## orthorhombic AuPdTa in Imm2
DFT (r2SCAN) results
field gradient's asymmetry (Ta): 0.23
field gradient's asymmetry (Pd): 0.33

## rhombohedral Zn4AuCuNi2 in R-3m
DFT (r2SCAN) results
field gradient's asymmetry (Au): 0.00
quadrupole coupling size (Au): 7.43 MHz
highest NQR line (Au): 3.71 MHz

## orthorhombic PtNiCoFe in Pmmm
DFT (r2SCAN) results
field gradient's asymmetry (Fe): 0.33

## orthorhombic Zn6IrRu in Pmm2
DFT (r2SCAN) results
field gradient's asymmetry (Ru): 0.60
field gradient Vzz (Ir): -5.95 ×10²¹ V/m²
field gradient's asymmetry (Ir): 0.19

## Mg2TaIr3 in Cmmm
DFT (r2SCAN) results
field gradient's asymmetry (Ta): 0.07

## orthorhombic NiY3Si3 in Imm2
DFT (r2SCAN) results
field gradient's asymmetry (Ni): 0.17

## NaLiOsBr6 in P-31c
r²SCAN+rVV10 results
field gradient's asymmetry (Li): 0.29

## tetragonal PtLaGeSi2 in I4mm
DFT (r2SCAN) results
field gradient's asymmetry (Si): 0.03

## tetragonal PtNi2Hf2 in P4/mbm
DFT (r2SCAN) results
field gradient's asymmetry (Hf): 0.70

## orthorhombic PtIrWV in Pmmm
DFT (r2SCAN) results
field gradient's asymmetry (W): 0.29

## monoclinic Ir6MnTi5 in P2/m
DFT (r2SCAN) results
field gradient's asymmetry (Mn): 0.07

## orthorhombic Pt6Rh5Ni in Immm
DFT (r2SCAN) results
field gradient's asymmetry (Ni): 0.45